Computed values

WC predicts that InAg$_{6}$Ge (Fmmm) has a mean density of states in a window of roughly ±0.2 eV centred on E$_{F}$ of 0.296 states/eV per atom.
v2-sregTM predicts that Ti$_{2}$Zr$_{2}$CN$_{3}$ (R3m) (ε_[0001] = -1.2%, uniaxial) has a mean density of states in a window of roughly ±0.2 eV centred on E$_{F}$ of 0.352 states/eV per atom.
MS1 gives MoTi (Pmmn) a mean density of states in a window of roughly ±0.2 eV centred on E$_{F}$ of 0.914 states/eV per atom.
BEEF-vdW gives Y2Os2CGe2 (C2/m) (on the lattice of Y2Fe2CGe2) a mean density of states in a window of roughly ±0.2 eV centred on E$_{F}$ of 0.458 states/eV per atom.
PBEsol predicts that PtNi4 (I4/m) has a mean density of states in a window of roughly ±0.2 eV centred on E$_{F}$ of 1.500 states/eV per atom, a spin polarization near the Fermi level of -73.12 %, a largest local spin magnetic moment μ$_{spin}$ of 0.635 μB, a MAE (positive for easy axis) of -0.355 meV per atom, a K$_{u}$ of -4.990 MJ/m³ and an orbital part of the moment on the most strongly magnetic element of 0.024 μB.
r²SCAN predicts that ε-nickel nitride (ε_[11$\bar{2}$0] = -3%, uniaxial) has a mean density of states in a window of roughly ±0.2 eV centred on E$_{F}$ of 0.560 states/eV per atom, a strain energy of 5.522 meV per atom and a σ (uniaxial, tension positive) of -5.980 GPa.
HSE06 gives InBa$_{2}$SbP (P2$_{1}$/m) (under 2 GPa) a mean density of states in a window of roughly ±0.2 eV centred on E$_{F}$ of 0.351 states/eV per atom.
PBEsol predicts that ZnCu$_{2}$CdSc$_{4}$ (R$\bar{3}$m) (ε$_{biax}$ = +1.5% in the (0001) plane, all other strains zero) has a mean density of states in a window of roughly ±0.2 eV centred on E$_{F}$ of 0.894 states/eV per atom, a strain energy of 5.243 meV per atom and an average in-plane stress (tensile positive) of 2.972 GPa.